First-principles data

ωB97X-D3(BJ) predicts that gaseous [(MgBr2)2]⁺ (doublet, cation of: magnesium dibromide dimer) has a Hirshfeld charge on each Mg atom of 0.64 e, a least positive Hirshfeld charge on one Br atom of -0.13 e, a most positive Hirshfeld charge on one Br atom of -0.01 e, a Hirshfeld spin population on each Mg atom of 0.02, a lowest Hirshfeld spin population on one Br atom of 0.00 and a highest Hirshfeld spin population on one Br atom of 0.49.